Q: What does ωB97M-V//ωB97X-D3(BJ) give for the NbCl5···CH3C(O)OH reactant complex on the gas-phase protonolysis pathway to Nb(CH3C(O)O)Cl4 + HCl (spin-zero state) (remark: not checked against measurements)?
A: The enthalpy at 298 K relative to the separated reactants is -89.9 kJ/mol.

Task: estimate the PW6B95-D3(BJ)//ωB97X-D3(BJ) result for the product complex of the gas-phase reaction Hf(N(CH3)2)3Cp + HOSiH2OSiH2OH → Hf(OSiH2OSiH2OH)(N(CH3)2)2Cp + HN(CH3)2 (singlet; path: direct proton transfer from the second OH; second reactant: a molecular model of a pair of neighbouring silanols; surface modeled: silica) (remark: not checked against measurements).
Answer: enthalpy at 298 K relative to the separated reactants -177.4 kJ/mol

Task: estimate the PW6B95-D3(BJ)//ωB97X-D3(BJ) result for the product complex (PC) for the ligand exchange IrF6(g) + Ga(CH3)3(g) → Ir(CH3)F5(g) + Ga(CH3)2F(g) (quartet state) (remark: not checked against measurements; strong spin-orbit coupling is left out).
Answer: enthalpy at 298 K relative to the separated reactants -333.3 kJ/mol

Task: estimate the r2SCAN-D4//ωB97X-D3(BJ) (ωB97X-V for some structures) result for an intermediate of the gas-phase ligand exchange Mo(N(CH3)2)4 + AlH3 → MoH(N(CH3)2)3 + AlH2(N(CH3)2) (singlet, with both the old and the new bonds) (remark: not checked against measurements).
Answer: enthalpy at 298 K relative to the separated reactants -177.1 kJ/mol

Task: estimate the ωB97M-V//ωB97X-D3(BJ) result for the reactant complex of the gas-phase protolysis Al(CH3CH(CH3)O)(CH3)2 + CH3SH → Al(CH3CH(CH3)O)(CH3S)(CH3) + CH4 (spin-zero state) (remark: not checked against measurements).
Answer: enthalpy at 298 K relative to the separated reactants -54.4 kJ/mol

Q: What does r2SCAN-D4//ωB97X-D3(BJ) give for the reactant complex of the gas-phase oxygen transfer Pt(CH3)2(CO) + N2O → PtO(CH3)2(CO) + N2 (spin-zero state) (remark: not checked against measurements)?
A: The enthalpy at 298 K relative to the separated reactants is -26.6 kJ/mol.

Task: estimate the PBE0-D3(BJ)//ωB97X-D3(BJ) result for the encounter complex of IrH(CO)3 and CH3CH2I en route to the oxidative-addition product IrH(C2H5)I(CO)3 in the gas phase (spin-zero state) (remark: not checked against measurements).
Answer: enthalpy at 298 K relative to the separated reactants -43.8 kJ/mol

Q: What does PW6B95-D3(BJ)//ωB97X-D3(BJ) give for the pre-reaction complex of the gas-phase protolysis Hf(CH3O)3(OH) + H2O → Hf(CH3O)2(OH)2 + CH3OH (spin-zero state) (remark: not checked against measurements)?
A: The enthalpy at 298 K relative to the separated reactants is -43.4 kJ/mol.

Q: What does r2SCAN-D4//ωB97X-D3(BJ) give for the entrance-channel complex of the gas-phase RuF5 + SiCl4 → RuClF4 + SiCl3F exchange reaction (quartet state) (remark: not checked against measurements)?
A: The enthalpy at 298 K relative to the separated reactants is -70.1 kJ/mol.

Task: estimate the PW6B95-D3(BJ)//ωB97X-D3(BJ) result for the pre-reaction complex of the gas-phase protolysis Ir(NH2)F5 + NH3 → Ir(NH2)2F4 + HF (quartet state) (remark: not checked against measurements; strong spin-orbit coupling is left out).
Answer: enthalpy at 298 K relative to the separated reactants -41.9 kJ/mol

Q: What does PBE0-D3(BJ)//ωB97X-D3(BJ) give for the reactant complex of the gas-phase oxidative addition Ru(acac)2(CO) + CH3CH2I → Ru(C2H5)(acac)2I(CO) (singlet; acac: acetylacetonate) (remark: not checked against measurements)?
A: The enthalpy at 298 K relative to the separated reactants is -71.0 kJ/mol.

Q: What does PW6B95-D3(BJ)//ωB97X-D3(BJ) give for the reactant complex of the gas-phase ligand exchange Ir(EtCp)(CO)2 + Al(CH3)3 → Ir(CH3)(CO)2 + Al(EtCp)(CH3)2 (spin-zero state) (remark: not checked against measurements)?
A: The enthalpy at 298 K relative to the separated reactants is -68.1 kJ/mol.

Q: What does r2SCAN-D4//ωB97X-D3(BJ) give for the product complex of the gas-phase protolysis Pt(MeCp)(CH3)3 + CH3SH → Pt(CH3S)(CH3)3 + MeCpH (singlet; MeCpH: 1-methylcyclopentadiene) (remark: not checked against measurements)?
A: The enthalpy at 298 K relative to the separated reactants is -13.5 kJ/mol.

Task: estimate the ωB97M-V//ωB97X-D3(BJ) result for the reactant complex of the gas-phase ligand exchange RuOF4 + SiH2Cl2 → RuOClF3 + SiH2ClF (singlet) (remark: not checked against measurements).
Answer: enthalpy at 298 K relative to the separated reactants -12.6 kJ/mol

Task: estimate the ωB97M-V//ωB97X-D3(BJ) result for the entrance-channel complex of the gas-phase MoOCl3 + N2H4 → Mo(NH2NH)(OH)Cl3 addition (calculated as a doublet) (remark: not checked against measurements).
Answer: enthalpy at 298 K relative to the separated reactants -139.8 kJ/mol

Task: estimate the r2SCAN-D4//ωB97X-D3(BJ) result for the reactant complex of the gas-phase oxidative addition MoHCp(CO)2 + HCl → MoH2CpCl(CO)2 (spin-zero state) (remark: not checked against measurements).
Answer: enthalpy at 298 K relative to the separated reactants -58.5 kJ/mol